compound  symmetry  system  method  remark  result
amorphous InGaZnO4 with a low mass density of 5.24 g cm⁻³  -  O atom (bonded to 2 Ga and 1 Zn; 2.88 Å from the defect) at an O vacancy (charge 0; the missing O was bonded to 1 Ga and 2 Zn; nearest metals Ga at 1.4 Å, Zn at 1.6 Å, Zn at 2.4 Å, Zn at 3.2 Å and In at 3.5 Å)  HSE06 on r2SCAN geometries  such values missed their lab check; a learned potential made the glass  quadrupole coupling C_Q of ¹⁷O 4.93 MHz
Li2BaMg2Ge2  R-3m  r2SCAN structure  LAK + Boltzmann transport with a constant mean free path  not checked against measurements; its Fermi surface is small, so slight doping could change this greatly  transverse orbital magnetoresistance Δρ/ρ (averaged over three axes, with field times mean free path at 100 T nm) 6.8 %; transverse orbital magnetoresistance Δρ/ρ (averaged over three axes, with field times mean free path at 1000 T nm) 280 %; longitudinal orbital magnetoresistance Δρ/ρ (averaged over three axes, with field times mean free path at 100 T nm) 2.4 %; longitudinal orbital magnetoresistance Δρ/ρ (averaged over three axes, with field times mean free path at 1000 T nm) 32 %
Cl solute at the CSL-matched Mo(110)‖Ti(0001) interface  -  substituting on the most open Mo site, one solute atom per 1.05 nm², matched at 15:14 surface cells, rotated by 0.4°, Ti strained by 1.4% and -0.6%  r²SCAN  not checked against measurements; an idealized interface, with no sites tried inside the Ti; the partner has distorted; a lower, rearranged form isn't counted; the solute relaxes over 1 Å off that site  segregation energy from a substitutional site in bulk Mo (negative if bound) -1.96 eV
thermal ALD of Mo on Mo(110) from MoH2(EtCp)2, then O3, then H2  -  doses: 10 Pa for 2 s then 100 Pa for 10 s then 100 Pa for 10 s, with 5 s purges  a mean-field microkinetic model on RPBE//rev-vdW-DF2 (worse than guessing on published processes)  this model missed its lab check; the precursor already loosens a ligand as it lands; the model has no sink for the precursor's carbon, so any that stays limits growth; no sign that the precursor is stable; saturation is unsure, as dense layers rebuild the surface  highest temperature of the ALD window (scanned from 50 to 400 °C) 225 °C
a-InGaZnO (In:Ga:Zn = 3:1:2)  -  In atom (bonded to 6 O; 3.06 Å from the defect) at interstitial H (charge +1; as a hydroxyl; nearest metals In at 2.6 Å, In at 2.6 Å, In at 2.7 Å, Ga at 2.8 Å and Ga at 2.9 Å)  r²SCAN  such values missed their lab check, which had only other elements; a learned potential made the glass  quadrupole coupling C_Q of ¹¹⁵In -67 MHz; field-gradient asymmetry η 0.63
clean α-Al2O3(0001)  -  surface Al atom (bonded to 3 O, and to Cl of the adsorbate; 0.5 Å above the adsorbate-free surface's top heavy atom) beside reacted SnCl4 (split into Cl3Sn (on Al and O) and Cl (on Al)), coverage 0.73 × 10¹⁴ cm⁻²  r2SCAN ΔSCF on r2SCAN+rVV10 geometries  its lab check passed, but had no case like this; other products may be lower  core-level Al 2p3/2 binding-energy shift (relative to the substrate's own line) -0.80 eV; initial-state part of the Al 2p3/2 shift (relative to the substrate's own line) -1.11 eV; final-state (screening) part of the Al 2p3/2 shift (relative to the substrate's own line) 0.31 eV
α-cristobalite SiO2(101) with 4.9 single silanols per nm²  -  band of the Mo-O stretch of O bonded to Mo and Si (mixed with the Si-O stretch of O bonded to Mo and Si; one mode per cell) at the reacting site before the step O-MoCl4* + NH3 → O-MoCl3(NH2)* + HCl (earlier: MoCl5 binds at O-H and loses Cl as HCl), 1.6 nm² cell  PBEsol  such values missed their lab check in r2SCAN+rVV10  harmonic wavenumber 949 cm-1
borophosphosilicate glass with a 3:2:14 molar ratio of boron to phosphorus to silicon (model composition Si28B6P4O75)  -  reaction B-O + HF → B-F + H-O of one molecule with one B-O bond, at one 1.35 Å bond selected for low product energy, attacked B coordinated by 3 O, leaving O by 1 B and 1 Si, B–O–Si angle 134°  r2SCAN on r2SCAN+rVV10 geometries  barely checked against measurements; the glass is a bond-switching model; probably about 0.2 eV too low, to judge by coupled cluster on molecules; the attacked bond doesn't fully break  transition-state energy (relative to the free gas and the empty glass) 0.81 eV; activation barrier (from the molecule's lowest state beside the bond) 1.15 eV
Os  P63/mmc  -  PBEsol + non-self-consistent spin-orbit coupling on rescaled r2SCAN geometries  not checked against measurements  bulk ballistic conductance per area at 300 K (along [0001]) 1.39 ×10¹⁵ S/m²
Si(100)-(2×1):H with one H on each dimer atom  -  etch step (*Ge)(*Si)(*SiH)SiF + HF(g) + H2O(g) → (*Ge)(*Si)SiF2 + *SiH2 + H2O(g) (HF breaking the Si-Si dimer bond, with H2O as the proton's relay; Ge in place of one of the site's Si neighbours), surface area of 1.18 nm² per cell  ωB97M-V//r2SCAN+rVV10  not checked against measurements  co-adsorption energy of both molecules before reaction (negative if bound) -0.76 eV; reaction energy (from the separated reactants to the separated products) -1.64 eV; reaction energy (from the separated reactants to the adsorbed products, before desorption) -1.87 eV; desorption energy of the gaseous product 0.23 eV
gas-phase dissociation Ni(CNMe) → Ni + CNMe  -  CNMe: methyl isocyanide  ωB97M-V//ωB97X-D3(BJ)  not checked against measurements; unsure, as CCSD(T) disagrees; the double hybrid and the other functionals disagree  bond dissociation energy at 0 K 1.23 eV
third transition state in the aqueous cleavage of the Si-O bond of Si(NH2)3-OSiH3 (a cluster model of silicon oxynitride) by acid hydrolysis with H3O⁺  -  3 further explicit waters, etchant at 1 mol/L, associative path; at this point: Si-O forms and 2 H transfers  B3LYP-D4/C-PCM  -  Si-O distance (bond to the leaving group) 1.704 Å; magnitude of the imaginary frequency 1057 cm-1; Si-O distance (forming bond) 1.977 Å; angle between the forming bond and the bond to the leaving group 179 degrees
W  Im-3m  step along [1-11] on the (110) surface, unreconstructed, one layer high, from the vicinal (4 3 -1) surface with terraces 9.0 Å wide  LDA on rescaled PBEsol geometries  the same calculation in r2SCAN+rVV10 missed its lab check  step formation energy per period 548 meV; step formation energy per length 201.2 meV/Å
β-MoGe2  -  -  PBEsol + Boltzmann transport with electron-phonon scattering  the same calculation in r2SCAN missed its lab check  phonon-limited resistivity at 295 K (along a) 46.9 μΩ cm; phonon-limited resistivity at 295 K (along c) 20.1 μΩ cm; phonon-limited resistivity at 295 K (from the conductivity's mean over directions) 32.5 μΩ cm; electron mean free path at 295 K, as ρλ over the phonon-limited resistivity 10.6 nm
wurtzite-phase Al0.86Sc0.14N(0001) layer between two platinum (111) contacts held at the same potential  -  8 cation layers thick, ordered alloy with minority cations in zigzag chains, fcc Pt strained to match the film, abrupt interfaces, single domain  r2SCAN+rVV10  this method missed its lab check; includes any change in the interface's bonding  change in the electron barrier on polarization switching (pointing away from the electrode minus toward it) -0.23 eV; change in the electron barrier on polarization switching (pointing away from the electrode minus toward it, scaled to a thick film) -0.23 eV; effective screening length -0.008 Å
clean p(2×2)-reconstructed Ge(100) surface with asymmetric (buckled) dimers after uptake of 3.1 Br atoms/nm²  -  reaction 1/2 Br2(g) → Br(surface), surface area of 1.28 nm² per cell  r2SCAN+rVV10  this method missed its lab check on metals  mean reaction energy (from zero up to this coverage) -2.01 eV; mean reaction energy (from 1.6 per nm² up to this coverage) -2.01 eV
Al(CH3CH(CH2)CH3)2(Me-amd) adsorbate on the (Al,Ni)-terminated NiAl(110) slab  -  Me-amd: N,N'-dimethylacetamidinate  rev-vdW-DF2  -  Al-N bond length within the adsorbate 2.14 Å
single N-for-O substitution in an amorphous oxide with cation composition In:Ga:Zn = 1:3:2  -  O site with Ga–O = 1.89 Å and Zn–O = 1.99, 1.99, 2.00 Å before defect formation  HSE06  a learned potential made the glass; not checked against measurements, and a related check on crystals missed; a single hole may be bound too weakly; one site in one model  effective correlation energy U -0.57 eV
orthorhombic Si2N2O  Cmc2_1, orthorhombic  antisite N on the O sublattice complexed with antisite N on the O sublattice, charge +2, C1 but nearly Cs symmetry, local vibrational mode: the highest of 2, mainly a stretch of N-N  HSE06 at r2SCAN's lattice  its lab check passed, but had no case like this  harmonic wavenumber 1568 cm-1
4H-SiC  -  missing C atom, C(k) site, total magnetization 0 μ_B (q = +2) and 1 μ_B (q = +1)  r²SCAN  this method missed its lab check  transition level above valence band (+2/+1) 1.22 eV; transition level below conduction band (+2/+1) 1.39 eV
chlorine replacing ruthenium at a Σ9 (221)/[1-10] symmetrical tilt grain boundary in RuAl with the CsCl structure  -  3.75 at/nm² of solute  r²SCAN  the solute changed the boundary's structure  shortest Cl-Al distance 2.45 Å; shortest Cl-Ru distance 2.47 Å; Bader charge of the Cl solute -0.84 e; expansion normal to the boundary, relative to the clean one 0.33 Å
Al–O bond cleavage in AlF2(H2O)-OAl(OH)2(H2O) (a cluster model of Al2O3) by F⁻ in aqueous solution  -  with 3 extra explicit water molecules and 1 M etchant, route where the new group first attaches to the metal  LC-ωPBE-D3(BJ)/SMD//B3LYP-D4  this method missed its lab check; includes the metal's uptake of water; the metal may hold too few waters; forms with a further bridge, which can be much lower, were left out  Gibbs energy of the reactant complex relative to the separated reactants (25 °C) -8.4 kJ/mol; Gibbs energy of the first transition state relative to the separated reactants (Al-F forms and H transfer, 25 °C) 20.7 kJ/mol; Gibbs energy of the intermediate relative to the separated reactants (with the bond whole and a new group other than water on the metal, 25 °C) -45.0 kJ/mol; Gibbs energy of the second transition state relative to the separated reactants (Al-O breaks, 25 °C) -6.2 kJ/mol; Gibbs energy of the product complex relative to the separated reactants (25 °C) -23.7 kJ/mol
the reaction H2O* + O* → 2 OH* on Si-terminated MnP-type RhSi(011) (axes b < a < c)  -  -  rev-vdW-DF2  this method missed its lab check; the barrier may be too low, as DFT didn't follow the whole path; a lower minimum lies just before the saddle; the top lies below the separated reactants or products  activation barrier from the separately adsorbed reactants -0.09 eV
amorphous HfO2 with 6.7 OH per nm²  -  reaction Si(nPr)(OMe)3 → Si(nPr)(OMe)2* + OMe* (with further changes of bonds; Si(nPr)(OMe)3 = trimethoxy(propyl)silane), 1.19 nm² cell  HSE06-D3(BJ)//r2SCAN+rVV10  not checked against measurements; one patch of a glass that a learned potential made; other bonds change too  reaction energy (from the separated reactants to the adsorbed products) -1.99 eV